Computed values

1. Hf3TiS8, sheet, -3% biaxial strain in its plane: HSE06 calculated minimum direct band gap 1.240 eV, strain energy Es 22.96 meV per atom, average in-plane stress (tensile positive) -3.501 N/m